At the PBEsol on HSE06 geometries level, an O vacancy (charge +2; 3.7 Å into the amorphous HfO2 from the interface; nearest its centre are O at 1.3 Å, Hf at 2.0 Å and O at 2.1 Å) in a stack of bilayer of a-HfO2 on top of a-InGaZnO4 (remark: atoms' shifts narrowly missed their lab check; one small model of the interface; includes a wider rearrangement of the stack) shows a defect-induced Hf 4f BE shift in the initial-state approximation (one atom, 3.3 Å from the defect center) of 0.36 eV, a defect-induced Hf 4f BE shift in the initial-state approximation (one atom, 3.4 Å from the defect center) of 0.36 eV, a defect-induced O 1s BE shift in the initial-state approximation (one atom, 3.6 Å from the defect center) of 0.21 eV and a defect-induced O 1s BE shift in the initial-state approximation (one atom, 3.7 Å from the defect center) of 0.21 eV.